DFT results

compound	case	theory	remark	lattice constant a [Å]	lattice constant b [Å]	lattice constant c [Å]	volume per formula unit [Å³]
CaTiO3 in the perovskite structure with 6 Ba and 6 Zr substituting for Ca and Ti, respectively, per 8 f.u.	one SQS supercell relaxed to zero stress, P1 symmetry, pseudocubic a ≤ b ≤ c	r2SCAN+rVV10	not checked against measurements	4.100	4.106	4.141	69.70